Calculated properties

Hf3ZrO8 (P1)
functional: r2SCAN
stiffness coefficient c45: -0.6 GPa
stiffness coefficient c46: -1.0 GPa
stiffness coefficient c56: -1.4 GPa

La3NiRh2InSn2 (Amm2)
functional: r2SCAN
shortest Ni–Sn bond length: 2.72 Å
shortest Ni–In bond length: 2.81 Å
shortest Rh–Sn bond length: 2.91 Å
shortest La–Rh bond length: 3.03 Å
shortest La–Ni bond length: 3.06 Å

RhCu2Zn4 (Cmmm)
functional: r2SCAN
shortest Cu–Zn bond length: 2.51 Å
shortest Rh–Zn bond length: 2.53 Å

BaN (C2/m)
functional: r2SCAN+rVV10
average net Bader charge per Ba atom: 1.24 e
average net Bader charge per N atom: -1.24 e

KPtH2Cl8 (P-1)
functional: HSE06
calculated E_gap: 1.61 eV

C6H20CuN4O6 (P-1)
functional: r2SCAN+rVV10
E_form: -0.55 eV atom⁻¹

CaY3Pt4 (Pm)
functional: r2SCAN
Fermi-level DOS projected onto Ca 3d orbitals (per eV per Ca atom): 0.30
Fermi-level DOS projected onto Y 4d orbitals (per eV per Y atom): 0.68
Fermi-level DOS projected onto Pt 5d orbitals (per eV per Pt atom): 0.12

CrSi2-type NbGe2
functional: r2SCAN
absorption cross section per unit volume of a small sphere in water from 400 to 700 nm: 7.6 μm²/μm³
absorption cross section per unit volume of a small sphere in water from 700 to 1350 nm: 3.1 μm²/μm³